Computed values

Q: What does DFT (PBE) give for Co5 Fe1 Pt6 (space group Cmmm) (+3% (001) biaxial strain) (remark: doubtful)?
A: The energy relative to the unstrained structure is 30.24 meV per atom.

Q: What does EAM (force field) give for tetrataenite (FeNi) (under uniaxial strain of -3% in the [110] direction, other dimensions fixed)?
A: The energy relative to the unstrained structure is 15.79 meV per atom and the applied uniaxial stress (σ > 0 for tension) is -17.11 GPa.